Computed values

Compound; Space group; System; Functional; Mean atomic volume [Å³/atom]
InAl4P5; I-4m2; -; HSE06; 21.5
Sr₂NbO₄; I4/mmm; uniaxially strained by +2% along [110]; PBEsol; 14.4
NiCu₄; I4/m; -; r2SCAN; 11.2
LuMoO4Br; P-1; +1.6% uniaxial strain along [001]; r2SCAN; 17.3
copper(I) antimonide; P6₃/mmc; -; MACE-MPA-0 (machine-learned potential); 15.0
stannous iodide; C2/m; -; BEEF-vdW; 43.4
Rb₃K₂AgBi₂; R-3m; -; revPBE0; 43.8
LiMgZrAu; F-43m; -; PBEsol; 17.5
MgRhCuGa; Pmmm; -; PBEsol; 13.8
HfZr₅Al₃N₃; Cm; -; HSEsol; 15.9
CsRbMgSe₂; I-4m2; -; optB88-vdW; 36.8
Mg₂SnGeN₄; Pmn2₁; uniaxially strained by -0.5% along [100]; PET-OMat-S+D3(BJ) (machine-learned potential); 12.8